DFT results

## intermetallic Al2Rh in C2/m, #12
LDA results
remark: doubtful: it includes the strain energy of another functional's geometry
E_form: -0.61 eV/atom